formula; system; method; remark; result
amorphous gallium-zinc oxide (1:5 Ga:Zn); "Zn atom (neighbours O at 1.90, 1.98 and 2.00 Å; nearest metal Ga at 2.68 Å; 1.94 Å from the defect) at an O vacancy (charge +1; the missing O was bonded to 1 Ga and 3 Zn; nearest metals Ga at 1.5 Å, Zn at 1.9 Å, Zn at 2.2 Å, Zn at 2.3 Å and Zn at 3.4 Å)"; LAK on r2SCAN geometries; "a learned potential made the glass; this form is never the stable one in HSE06"; "local s spin magnetization inside the PAW sphere 0.033 electrons; p contribution to the atom's net spin in its projector augmented-wave (PAW) sphere 0.052 electrons; d spin density integrated over the atom's PAW sphere 0.013 electrons"
InGaZnO4 in the amorphous state; "Zn atom (neighbours O at 1.93, 1.97, 1.99 and 2.07 Å; H at 1.81 Å; nearest metal Zn at 2.80 Å; 1.81 Å from the defect) at an O vacancy holding two H (charge +1; as two H on metals; the missing O was bonded to 1 Ga and 3 Zn; nearest metals Zn at 1.8 Å, Zn at 1.9 Å, Zn at 2.6 Å, Ga at 3.1 Å and In at 3.4 Å)"; LAK on r2SCAN geometries; "a learned potential made the glass; the structure isn't a minimum in HSE06; this form is never the stable one in HSE06"; "local s spin magnetization inside the PAW sphere -0.009 electrons; p contribution to the atom's net spin in its projector augmented-wave (PAW) sphere -0.004 electrons; d spin density integrated over the atom's PAW sphere 0.068 electrons"
amorphous gallium-zinc oxide (1:2 Ga:Zn); "Zn atom (neighbours O at 1.91, 1.95, 2.20 and 2.27 Å; nearest metal Zn at 3.15 Å; 2.1 Å from the defect) at an O vacancy (charge +1; the missing O was bonded to 4 Zn; nearest metals Zn at 1.7 Å, Zn at 2.1 Å, Zn at 2.1 Å, Zn at 2.6 Å and Zn at 3.2 Å)"; r2SCAN meta-GGA; "a learned potential made the glass; this form is never the stable one in HSE06"; "local s spin magnetization inside the PAW sphere 0.028 electrons; p contribution to the atom's net spin in its projector augmented-wave (PAW) sphere 0.022 electrons; d spin density integrated over the atom's PAW sphere 0.005 electrons"
amorphous phase of In-Ga-Zn-O with 2:1:3 cation stoichiometry; "O atom (neighbours Zn at 1.89 Å (which has 3 O), Zn at 1.91 Å (4 O), Zn at 2.06 Å (4 O), Zn at 2.21 Å (5 O); 5.06 Å from the defect) at an O vacancy (charge +1; the missing O was bonded to 3 In and 1 Zn; nearest metals In at 2.3 Å, In at 2.4 Å, Zn at 2.5 Å, In at 2.8 Å and Ga at 3.0 Å)"; r2SCAN meta-GGA; "a learned potential made the glass; this form is never the stable one in HSE06"; "local s spin magnetization inside the PAW sphere 0.003 electrons; p contribution to the atom's net spin in its projector augmented-wave (PAW) sphere 0.063 electrons"
amorphous In-Ga-Zn oxide (In:Ga:Zn = 1:2:1); "In atom (neighbours O at 2.05, 2.09, 2.21, 2.23 and 2.35 Å; nearest metal Ga at 2.97 Å; 5.24 Å from the defect) at an O vacancy holding one H (charge 0; as H on metal; the missing O was bonded to 1 In, 2 Ga and 1 Zn; nearest metals Ga at 1.7 Å, In at 1.8 Å, Ga at 2.1 Å, Zn at 2.6 Å and Zn at 3.6 Å)"; LAK on r2SCAN geometries; "a learned potential made the glass; this form is never the stable one in HSE06"; "local s spin magnetization inside the PAW sphere 0.005 electrons; p contribution to the atom's net spin in its projector augmented-wave (PAW) sphere 0.003 electrons; d spin density integrated over the atom's PAW sphere 0.000 electrons"
amorphous phase of In-Ga-Zn-O with 2:3:1 cation stoichiometry; "Ga atom (neighbours O at 1.81, 1.81 and 1.83 Å; nearest metal Ga at 3.12 Å; 1.88 Å from the defect) at an O vacancy holding one H (charge 0; as H on metal; the missing O was bonded to 1 In and 2 Ga; nearest metals Ga at 1.8 Å, Ga at 1.9 Å, In at 2.2 Å, Ga at 3.5 Å and Ga at 3.8 Å)"; LAK on r2SCAN geometries; "a learned potential made the glass; this form is never the stable one in HSE06"; "local s spin magnetization inside the PAW sphere 0.018 electrons; p contribution to the atom's net spin in its projector augmented-wave (PAW) sphere 0.041 electrons; d spin density integrated over the atom's PAW sphere 0.012 electrons"
amorphous indium-zinc oxide (1:2 In:Zn); "O atom (neighbours Zn at 1.95 Å (which has 4 O), Zn at 2.00 Å (4 O), In at 2.20 Å (4 O), In at 2.23 Å (6 O); 3.61 Å from the defect) at an O vacancy (charge +1; the missing O was bonded to 2 In and 2 Zn; nearest metals In at 1.8 Å, Zn at 2.0 Å, In at 2.6 Å, Zn at 3.0 Å and Zn at 3.0 Å)"; r2SCAN meta-GGA; "a learned potential made the glass; this form is never the stable one in HSE06"; "local s spin magnetization inside the PAW sphere 0.004 electrons; p contribution to the atom's net spin in its projector augmented-wave (PAW) sphere 0.070 electrons"
amorphous In-Ga-Zn oxide (In:Ga:Zn = 5:1:6); "In atom (neighbours O at 2.01, 2.08, 2.18, 2.23 and 2.24 Å; nearest metal Zn at 2.93 Å; 5.02 Å from the defect) at an O vacancy (charge +1; the missing O was bonded to 1 In, 1 Ga and 2 Zn; nearest metals Zn at 1.8 Å, Zn at 1.8 Å, In at 2.6 Å, Ga at 2.9 Å and Zn at 3.5 Å)"; r2SCAN meta-GGA; "a learned potential made the glass; it may ionize in a larger cell; this form is never the stable one in HSE06"; "local s spin magnetization inside the PAW sphere 0.003 electrons; p contribution to the atom's net spin in its projector augmented-wave (PAW) sphere 0.002 electrons; d spin density integrated over the atom's PAW sphere 0.001 electrons"